We ran mBEEF on monoclinic intermetallic NbV$_{5}$ (No. 12) and found that its DOS near E$_{F}$ (about ±0.4 eV) is 1.579 states/eV per atom.

We ran PBEsol on tetragonal LaIr$_{2}$B$_{2}$N (No. 139) and found that its volume per atom is 13 Å^3/atom.

When tetragonal Fr$_{2}$RbBiH$_{5}$F (No. 107) is calculated with PET-MAD-S 1.6 (machine-learned potential), the volume per atom is 24 Å^3/atom.

We ran PBEsol on hexagonal lithium tantalum oxide (LiTaO$_{2}$) (No. 194) and found that its electron band mass is 1.41 m0.

When Co6Zn3SnPb2 (Immm) is calculated with PBEsol, the volume per atom is 13 Å^3/atom.

When tetragonal Li$_{2}$CdSiSe$_{4}$ (No. 82) is calculated with HSE06, the volume per atom is 24 Å^3/atom.

When RbScTe2 (R-3m) (+0.5% uniaxial strain along [1-100]) is calculated with r2SCAN, the volume per atom is 34 Å^3/atom.

When rhombohedral Sn$_{3}$GeTe$_{4}$ (No. 160) is calculated with r2SCAN (remark: doubtful), the calculated energy gap is 0.3 eV.